NbHfCN [P-6m2]
functional: DFT (PBEsol)
stiffness matrix element C33: 589.0 GPa
stiffness matrix element C44: 128.7 GPa
Poisson's ratio ν_H in the Hill approximation: 0.259
longitudinal acoustic velocity (polycrystalline average): 6.813 km s⁻¹
polycrystalline shear wave velocity: 3.886 km s⁻¹
θ_D from elastic constants: 573.9 K

Pt2CaBaN2 [P-4m2]
functional: DFT (PBEsol)
stiffness matrix element C33: 123.1 GPa
stiffness matrix element C44: 34.38 GPa
direction-averaged ω_p: 4.418 eV
Drude ħω_p (ab-plane component): 5.389 eV
direction-averaged resistivity scaling figure of merit (ρ_0λ): 17.71 10⁻¹⁶ Ω m²
ρλ figure of merit for basal-plane transport: 11.94 10⁻¹⁶ Ω m²

CdGeTeO6 [P312]
functional: DFT (PBEsol)
stiffness matrix element C33: 145.4 GPa
stiffness matrix element C44: 37.53 GPa
Poisson's ratio ν_H in the Hill approximation: 0.315
longitudinal acoustic velocity (polycrystalline average): 5.693 km s⁻¹
polycrystalline shear wave velocity: 2.961 km s⁻¹
θ_D from elastic constants: 431.0 K

SnSi2Ge3 [P3m1]
functional: DFT (PBEsol)
stiffness matrix element C33: 143.2 GPa
stiffness matrix element C44: 39.19 GPa
Poisson's ratio ν_H in the Hill approximation: 0.246
empirical Vickers hardness estimate: 6.269 GPa
longitudinal acoustic velocity (polycrystalline average): 5.172 km s⁻¹
polycrystalline shear wave velocity: 3.002 km s⁻¹

PtCuCaSi2 [I-4m2]
functional: DFT (PBEsol)
stiffness matrix element C33: 205.4 GPa
stiffness matrix element C44: 62.13 GPa
Poisson's ratio ν_H in the Hill approximation: 0.309
longitudinal acoustic velocity (polycrystalline average): 5.123 km s⁻¹
polycrystalline shear wave velocity: 2.693 km s⁻¹
θ_D from elastic constants: 352.4 K

IrCoLaGe2 [I-4m2]
functional: DFT (PBEsol)
stiffness matrix element C33: 184.0 GPa
stiffness matrix element C44: 90.09 GPa
direction-averaged ω_p: 3.815 eV
Drude ħω_p (ab-plane component): 2.874 eV
Drude ħω_p (c-axis component): 5.210 eV
direction-averaged resistivity scaling figure of merit (ρ_0λ): 16.88 10⁻¹⁶ Ω m²

Be2CdZnO4 [P3m1]
functional: DFT (PBEsol)
stiffness matrix element C33: 393.3 GPa
stiffness matrix element C44: 24.54 GPa
Poisson's ratio ν_H in the Hill approximation: 0.365
longitudinal acoustic velocity (polycrystalline average): 6.155 km s⁻¹
polycrystalline shear wave velocity: 2.837 km s⁻¹
θ_D from elastic constants: 441.7 K

IrSi2 [I4/mcm]
functional: hybrid DFT (HSE06)
stiffness matrix element C33: 465.3 GPa
stiffness matrix element C44: 56.45 GPa
Poisson's ratio ν_H in the Hill approximation: 0.317
longitudinal acoustic velocity (polycrystalline average): 6.014 km s⁻¹
polycrystalline shear wave velocity: 3.111 km s⁻¹
θ_D from elastic constants: 429.1 K

Na2RbKS2 [P4mm]
functional: SOGGA11
stiffness matrix element C33: 22.61 GPa
stiffness matrix element C44: 6.09 GPa
Poisson's ratio ν_H in the Hill approximation: 0.285
longitudinal acoustic velocity (polycrystalline average): 3.521 km s⁻¹
polycrystalline shear wave velocity: 1.929 km s⁻¹
θ_D from elastic constants: 203.1 K

zinc cyanamide [R-3m]
functional: DFT (PBEsol)
stiffness matrix element C33: 414.6 GPa
stiffness matrix element C44: 10.09 GPa
Poisson's ratio ν_H in the Hill approximation: 0.380

WZrHf2N4 [P3m1]
functional: DFT (PBEsol)
stiffness matrix element C33: 462.7 GPa
stiffness matrix element C44: 122.0 GPa
Poisson's ratio ν_H in the Hill approximation: 0.293
longitudinal acoustic velocity (polycrystalline average): 6.078 km s⁻¹
polycrystalline shear wave velocity: 3.291 km s⁻¹
θ_D from elastic constants: 490.4 K

Ta3ZrGe4Te4 [I4mm]
functional: rVV10
stiffness matrix element C33: 51.65 GPa
stiffness matrix element C44: 11.66 GPa
highest Γ-point phonon frequency of the simulation cell: 265.7 1/cm
Poisson's ratio ν_H in the Hill approximation: 0.264

MgAgCl3 [P-31m]
functional: DFT (PBEsol)
stiffness matrix element C33: 24.08 GPa
stiffness matrix element C44: 1.29 GPa
Poisson's ratio ν_H in the Hill approximation: 0.380

Zn2Ca2OSe2F2 [I4/mmm]
functional: DFT (PBEsol)
stiffness matrix element C33: 81.88 GPa
stiffness matrix element C44: 29.63 GPa
Poisson's ratio ν_H in the Hill approximation: 0.317
longitudinal acoustic velocity (polycrystalline average): 4.916 km s⁻¹
polycrystalline shear wave velocity: 2.544 km s⁻¹
θ_D from elastic constants: 338.2 K

In2LaKBr6 [R3]
functional: DFT (PBEsol)
stiffness matrix element C33: 11.28 GPa
stiffness matrix element C44: 4.15 GPa
Poisson's ratio ν_H in the Hill approximation: 0.398
longitudinal acoustic velocity (polycrystalline average): 2.080 km s⁻¹
polycrystalline shear wave velocity: 0.856 km s⁻¹
θ_D from elastic constants: 85.39 K

Al3GaSc3Ge2 [P-62m]
functional: DFT (PBEsol)
stiffness matrix element C33: 151.6 GPa
stiffness matrix element C44: 67.69 GPa
Poisson's ratio ν_H in the Hill approximation: 0.239
longitudinal acoustic velocity (polycrystalline average): 6.147 km s⁻¹
polycrystalline shear wave velocity: 3.599 km s⁻¹
θ_D from elastic constants: 458.0 K

Pt3YGe [P4mm]
functional: DFT (PBEsol)
stiffness matrix element C33: 208.5 GPa
stiffness matrix element C44: 33.20 GPa
direction-averaged ω_p: 4.700 eV
Drude ħω_p (ab-plane component): 4.321 eV
Drude ħω_p (c-axis component): 5.378 eV
direction-averaged resistivity scaling figure of merit (ρ_0λ): 14.11 10⁻¹⁶ Ω m²

Sn2SSeTe2 [P3m1]
functional: rVV10
remark: doubtful: it relaxed to a cell whose proportions differ from the given one's by over 8%
stiffness matrix element C33: 41.31 GPa
stiffness matrix element C44: 9.00 GPa
Poisson's ratio ν_H in the Hill approximation: 0.376

Ti4ZnInN2 [P-6m2]
functional: DFT (PBEsol)
stiffness matrix element C33: 259.9 GPa
stiffness matrix element C44: 104.0 GPa
Poisson's ratio ν_H in the Hill approximation: 0.226
longitudinal acoustic velocity (polycrystalline average): 6.754 km s⁻¹
polycrystalline shear wave velocity: 4.020 km s⁻¹
θ_D from elastic constants: 558.1 K

Mo2PtNbS8 [P-6m2]
functional: rVV10
stiffness matrix element C33: 53.24 GPa
stiffness matrix element C44: 9.31 GPa
Poisson's ratio ν_H in the Hill approximation: 0.293

LuCsTeSe [R3m]
functional: DFT (PBEsol)
stiffness matrix element C33: 72.90 GPa
stiffness matrix element C44: 21.02 GPa
Poisson's ratio ν_H in the Hill approximation: 0.253
longitudinal acoustic velocity (polycrystalline average): 3.111 km s⁻¹
polycrystalline shear wave velocity: 1.790 km s⁻¹
θ_D from elastic constants: 184.2 K

Al3Rh4W [P4/mmm]
functional: DFT (PBEsol)
stiffness matrix element C33: 344.2 GPa
stiffness matrix element C44: 151.7 GPa
Poisson's ratio ν_H in the Hill approximation: 0.270
longitudinal acoustic velocity (polycrystalline average): 6.266 km s⁻¹
polycrystalline shear wave velocity: 3.519 km s⁻¹
θ_D from elastic constants: 490.5 K

CuZnV3 [I4mm]
functional: DFT (PBEsol)
stiffness matrix element C33: 238.0 GPa
stiffness matrix element C44: 50.95 GPa
direction-averaged ω_p: 3.639 eV
Drude ħω_p (ab-plane component): 3.645 eV
Drude ħω_p (c-axis component): 3.628 eV
direction-averaged resistivity scaling figure of merit (ρ_0λ): 11.38 10⁻¹⁶ Ω m²

BaZrSb2O8 [P-3m1]
functional: DFT (PBEsol)
stiffness matrix element C33: 87.50 GPa
stiffness matrix element C44: 18.14 GPa
Poisson's ratio ν_H in the Hill approximation: 0.331
longitudinal acoustic velocity (polycrystalline average): 4.384 km s⁻¹
polycrystalline shear wave velocity: 2.204 km s⁻¹
θ_D from elastic constants: 281.8 K

ZrTi2Al4 [I4/mmm]
functional: DFT (PBEsol)
stiffness matrix element C33: 196.0 GPa
stiffness matrix element C44: 79.18 GPa
Poisson's ratio ν_H in the Hill approximation: 0.232
longitudinal acoustic velocity (polycrystalline average): 7.259 km s⁻¹
polycrystalline shear wave velocity: 4.290 km s⁻¹
θ_D from elastic constants: 551.4 K

GaCs4I5 [I4]
functional: DFT (PBEsol)
stiffness matrix element C33: 22.21 GPa
stiffness matrix element C44: 2.12 GPa
Poisson's ratio ν_H in the Hill approximation: 0.305
longitudinal acoustic velocity (polycrystalline average): 2.007 km s⁻¹
polycrystalline shear wave velocity: 1.062 km s⁻¹
θ_D from elastic constants: 95.08 K

V2Ru3In [P4/mmm]
functional: DFT (PBEsol)
stiffness matrix element C33: 246.0 GPa
stiffness matrix element C44: 104.2 GPa
direction-averaged ω_p: 3.691 eV
Drude ħω_p (ab-plane component): 4.413 eV
Drude ħω_p (c-axis component): 1.385 eV
direction-averaged resistivity scaling figure of merit (ρ_0λ): 10.97 10⁻¹⁶ Ω m²

Cs4STe [R-3m]
functional: DFT (PBEsol)
stiffness matrix element C33: 20.43 GPa
stiffness matrix element C44: 5.95 GPa
Poisson's ratio ν_H in the Hill approximation: 0.342
longitudinal acoustic velocity (polycrystalline average): 2.248 km s⁻¹
polycrystalline shear wave velocity: 1.101 km s⁻¹
θ_D from elastic constants: 100.1 K

Mo8W [I4/mmm]
functional: DFT (PBEsol)
stiffness matrix element C33: 502.5 GPa
stiffness matrix element C44: 112.0 GPa
Poisson's ratio ν_H in the Hill approximation: 0.301
longitudinal acoustic velocity (polycrystalline average): 6.346 km s⁻¹
polycrystalline shear wave velocity: 3.386 km s⁻¹
θ_D from elastic constants: 452.9 K

SrZnSi [I41md]
functional: DFT (PBEsol)
stiffness matrix element C33: 137.5 GPa
stiffness matrix element C44: 40.81 GPa
direction-averaged ω_p: 2.743 eV
Drude ħω_p (ab-plane component): 3.150 eV
Drude ħω_p (c-axis component): 1.653 eV
direction-averaged resistivity scaling figure of merit (ρ_0λ): 24.99 10⁻¹⁶ Ω m²

PtTa3Hf2 [R-3m]
functional: DFT (PBEsol)
stiffness matrix element C33: 320.9 GPa
stiffness matrix element C44: 80.06 GPa
Poisson's ratio ν_H in the Hill approximation: 0.313
longitudinal acoustic velocity (polycrystalline average): 4.296 km s⁻¹
polycrystalline shear wave velocity: 2.240 km s⁻¹
θ_D from elastic constants: 281.0 K

GaMg2Ag [R3m]
functional: DFT (PBEsol)
stiffness matrix element C33: 132.9 GPa
stiffness matrix element C44: 26.70 GPa
Poisson's ratio ν_H in the Hill approximation: 0.318
longitudinal acoustic velocity (polycrystalline average): 4.219 km s⁻¹
polycrystalline shear wave velocity: 2.180 km s⁻¹
θ_D from elastic constants: 274.5 K